Compound; Symmetry; System; Functional; Remark; Result
rhombohedral Y3Pd2; R-3; r2SCAN structure; r²SCAN; a lower, magnetic state may exist; average carrier speed at the Fermi level 1.97 ×10⁵ m/s
a-InGaZnO4 obtained at a quenching rate of 270 K ps⁻¹; -; "O atom (bonded to 1 In and 2 Ga; 2.93 Å from the defect) at an O vacancy holding two H (charge 0; as two H on metals; the missing O was bonded to 3 Zn; nearest metals Zn at 1.6 Å, Zn at 2.1 Å, Zn at 2.3 Å, Zn at 3.1 Å and In at 3.7 Å)"; HSE06 on r2SCAN geometries; "such values missed their lab check; a learned potential made the glass"; ¹⁷O C_Q 4.76 MHz
a-Si3N4 with an areal density of 4.3 per nm² for NH2 and 4.3 per nm² for NH; -; reaction NH2* + butanal → N=C4H8* + H2O, 1.16 nm² cell; r2SCAN+rVV10; "this method missed its lab check on barriers; its edge-sharing tetrahedra may be unusually reactive; one patch of a glass that a learned potential made; the slab has a lower form"; "activation energy from the adsorbed state 1.51 eV; ETS − E(separated reactants) 0.80 eV"
amorphous multicomponent oxide with In, Ga and Zn cations in a mole ratio of 1:2:1; -; "Ga atom (with a share of the trapped electrons; neighbours O at 1.88, 1.91, 1.98 and 2.15 Å; nearest metal In at 2.79 Å; 3.64 Å from the defect) at interstitial H (charge -1; as a hydroxyl; nearest metals Zn at 2.5 Å, Zn at 2.5 Å, Zn at 2.5 Å, Ga at 3.2 Å and Ga at 3.2 Å)"; r²SCAN; "a learned potential made the glass; metals trap two of the electrons, and in HSE06 such forms are almost never as stable as charge +1; includes a lasting rearrangement of the glass"; ns(defect) − ns(no defect) within the same atom's sphere 0.06
F⁻ + MnO⁺ ion-pair channel of gas-phase MnOF under electron impact; -; -; B2GP-PLYP-D3(BJ)//ωB97X-D3(BJ); not checked against measurements; minimum energy thermochemically required for the reaction at 0 K 10.04 eV
C2H3N3 binding to [Au(H2O)4]³⁺ in water (giving [Au(C2H3N3)(H2O)3]³⁺ + H2O); -; ligand, in any protonation state: 1,2,4-triazole; r2SCAN-D4/SMD//B3LYP-D4 with 12 explicit outer waters; "the same calculation in ωB97M-V/SMD missed its lab check; the method's mean absolute error on like measurements is 1.9 log units"; log K for binding at 25 °C 8.0
(2×1) Si0.5Ge0.5(100) with one chlorine atom chemisorbed on each atom of the surface dimers; -; etch step (*Ge)(*Si)(*SiCl)GeCl + HCl(g) → (*Si)(*SiCl)GeCl2 + *GeH (HCl breaking the Ge-Ge back bond), at the Ge that starts bonded to Cl at 2.16, Si at 2.40, Si at 2.47 and Ge at 2.44 Å, whose 2.44 Å bond breaks, 1.22 nm² cell; r2SCAN+rVV10; "its k-points omit Γ, so the gap may be too wide; one random arrangement of the alloy"; "pre-reaction highest occupied energy level of the slab with respect to vacuum -6.30 eV; E_LUMO − E_vac of the slab before reaction -4.82 eV"
bare α-Al2O3(0001); -; "Si atom (in SiH3; bonded to 3 H, and to O of the surface) of reacted SiH4 (split into SiH3 (on Al and O) and H (on Al)), coverage 0.73 per nm²"; r2SCAN on r2SCAN+rVV10 geometries; other products may be lower; "Bader effective charge of silicon in the ground state 2.76 e; net Bader charge of the core-ionized silicon atom, core-hole charge included 2.10 e; Bader electrons gained by the adsorbate upon core-hole creation (overestimates the charge transfer) 0.51"
gas-phase dissociative electron attachment e⁻ + SnMe(NMe2) → SnMe + NMe2⁻; -; -; PBE0-D3(BJ)//ωB97X-D3(BJ); not checked against measurements; minimum energy thermochemically required for the reaction at 0 K 2.21 eV
pyridine adsorbed on bare wurtzite ZnO(10-10); -; coverage 0.75 per nm², intact; ωB97M-V//r2SCAN+rVV10; -; E_slab+ads − E_slab − E_ads,free -1.50 eV
amorphous multicomponent oxide with In, Ga and Zn cations in a mole ratio of 2:1:2; -; "O atom (bonded to 1 In and 2 Zn; 2.66 Å from the defect) at interstitial H (charge -1; as H on metal; nearest metals In at 1.8 Å, Zn at 1.8 Å, In at 3.0 Å, Zn at 3.1 Å and Zn at 3.2 Å)"; r²SCAN; "not checked against measurements; a learned potential made the glass; usually not the lowest form at this charge; without the cell's charged background, about 0.2 eV higher per unit of positive charge; with the core hole its sign may differ"; "initial-state ΔBE(O 1s) vs. the O mean in the defect-free film -0.43 eV; initial-state chemical shift of the O 1s XPS binding energy from the same atom's defect-free value 0.14 eV"
monoclinic HfO2; P21/c; complex of In at the Hf position and F at the O position (In_{Hf}–F_{O}), charge 0, on the O site with 3 Hf at 2.04 to 2.14 Å, atom: Hf with 6 O at 2.05 to 2.19 Å and 1 F at 2.15 Å, 2.1 Å from the defect; HSE06 ΔSCF on r2SCAN geometries; "such values missed their lab check, which had only other elements; the frozen core may make Hf's shifts 10 to 20% too large"; Hf 4f BE shift vs. pristine crystal 0.34 eV
gaseous Ta(tBu)F4; -; name: (tert-butyl)tetrafluorotantalum; binary-encounter-Bethe (BEB) theory on Hartree-Fock orbitals with an ωB97M-V threshold; "not checked against measurements; Hartree-Fock's electronic state may differ from DFT's"; "total cross section for ionization by electron impact at 100 eV 16.5 Å²; total cross section for ionization by electron impact at 200 eV 14.2 Å²; total cross section for ionization by electron impact at 500 eV 8.97 Å²; total cross section for ionization by electron impact at 1000 eV 5.60 Å²"
splitting of chemisorbed SiBr2I into adsorbed SiBrI and a bromine adatom on Si-terminated C54-type TiSi2(111); -; -; harmonic transition-state theory on optB88-vdW//rev-vdW-DF2; the same calculation in rev-vdW-DF2 missed its lab check on barriers; "log10 of the forward rate constant in s⁻¹ at 200 °C 10.9; log10 of the forward rate constant in s⁻¹ at 300 °C 11.2; log10 of the forward rate constant in s⁻¹ at 400 °C 11.4; 300 °C reverse rate constant per site at unit coverages, log10(k/s⁻¹) 10.8"
bare (0001) face of ruthenium; -; "tetrakis(dimethylamido)hafnium adsorbed on a full inhibitor layer of methanethiol (bound by MeSH → CH3S* + ½ H2; 6.3 per nm²), 1.57 nm² cell, gas at 10 Pa"; transition-state theory on optB88-vdW//r2SCAN+rVV10; "not checked against measurements; with estimated vibrations"; log10 of the equilibrium fractional coverage by the intact molecule at 250 °C, ignoring reactions -7.8
the gas-phase reaction In(nPr)3 → InH(nPr)2 + propene; -; -; PBE0-D3(BJ); not checked against measurements; "ΔH_298K for the reaction 100.7 kJ/mol; entropy of reaction, ΔS_rxn (T = 298 K, P = 1 bar) 177 J/(mol K)"
Si(100)-p(2×2) (clean, buckled dimers); -; "surface Si atom (bonded to 3 Si, and to O of the adsorbate; 0.3 Å below the adsorbate-free surface's top heavy atom) beside the adsorbed product of the step MoO2Cl2 → MoO2Cl* + Cl*, coverage 0.85 per nm²"; HSE06 ΔSCF on r2SCAN+rVV10 geometries; "its lab check passed, but had no case like this; the product may have lower forms; less sure, as electrons probably drifted into a level that the hole pulls down"; "Si 2p3/2 XPS binding energy referred to the vacuum level of the surface before adsorption and calibrated to a single measured peak 105.14 eV; Si 2p3/2 relative binding energy (substrate line set to zero) 0.84 eV"
α-cristobalite SiO2(101) surface with 4.9 single silanol groups per nm²; -; band of the antisymmetric Si-O stretch of O bonded to two Si (one mode per cell) at the reacting site before the step O-SiH2I* + H2O → O-SiH2(OH)* + HI (earlier: SiH2I2 binds at O-H and loses I as HI), 1.6 nm² cell; rev-vdW-DF2; -; avg. bond length (stretching bonds) 1.624 Å
triclinic HfZrO4; P-1; Er at the Hf position (Er_{Hf}), an ordered alloy; HSE; -; "Er–O nearest-neighbour bond length for charge +1 2.17 Å; off-center distance of the Er dopant, charge state +1 0.17 Å; Er–O nearest-neighbour bond length for charge -1 2.17 Å; off-center distance of the Er dopant, charge state -1 0.03 Å"
tetragonal (P4mm) PbTiO3(001) sandwiched between short-circuited Cr(001) electrodes; -; 17 cation planes thick, ending in TiO2, bcc Cr strained to fit the film, abrupt single-domain model, planes counted from the interface that the polarization points away from; r2SCAN+rVV10; not checked against measurements; "layer-projected DOS at the Fermi energy, cation layer 7 0.016 per eV per cation; layer-projected DOS at the Fermi energy, cation layer 8 0.00068 per eV per cation; layer-projected DOS at the Fermi energy, cation layer 9 0.067 per eV per cation; layer-projected DOS at the Fermi energy, cation layer 10 0.0017 per eV per cation; layer-projected DOS at the Fermi energy, cation layer 11 0.17 per eV per cation; layer-projected DOS at the Fermi energy, cation layer 12 0.0036 per eV per cation"
tetragonal YAu2; I4/mmm; -; HSE; not checked against measurements; "total Fermi surface area, summed over both spins 18.4 Å⁻²; average carrier speed at the Fermi level 8.76 ×10⁵ m/s; Fermi-level DOS per atom 0.294 states/(eV atom)"
β-Ga2O3; -; Au at the Ga position (Au_{Ga}), octahedral Ga site, charge +2, no free-carrier scattering, averaged over directions; r2SCAN + T-matrix and Boltzmann transport; "this method missed its lab check on dopants that give free carriers; the defect's scattering is probably a little low"; "lattice thermal conductivity (LTC) with 1 × 10^17 defects/cm^3 at room temperature 18.7 W m⁻¹ K⁻¹; 300 K lattice thermal conductivity at a defect density of 1E18 cm-3 18.7 W m⁻¹ K⁻¹; κL at room temperature with 1 × 10¹⁹ defects/cm³ 18.3 W m⁻¹ K⁻¹; lattice thermal conductivity at room temperature for a defect concentration of 1 × 10²⁰ cm⁻³ 15.7 W m⁻¹ K⁻¹; κL at room temperature with 1 × 10²¹ defects/cm³ 8.55 W m⁻¹ K⁻¹"
bare Cu(111) surface relative to amorphous SiO2 with 4.1 OH nm⁻²; -; "initial uptake of triethylaluminium after the inhibitor (dimethylamino)trimethylsilane (100 Pa; a full layer wherever it stays), precursor at 10 Pa"; transition-state theory on r2SCAN+rVV10 (no better than guessing on published processes); "this method missed its lab check on sticking probabilities; first steps on ideal surfaces, not a film's selectivity; one patch of a glass that a learned potential made; the slab has a lower form; this approach missed its lab check on selectivity; uptake on Cu(111) may be too high; uptake on SiO2 may be too high"; "orders of magnitude by which uptake on Cu(111) is faster than on SiO2 at 150 °C 19.2; orders of magnitude by which uptake on Cu(111) is faster than on SiO2 at 250 °C 16.9"
gaseous SiMe(OMe); -; name: methoxo(methyl)silicon; CCSD(T)//ωB97X-D3(BJ); "not checked against measurements; more diffuse functions might bind the anion more; the ion is at best metastable"; "adiabatic electron affinity EA_ad 0.09 eV; anion vertical detachment energy 0.25 eV"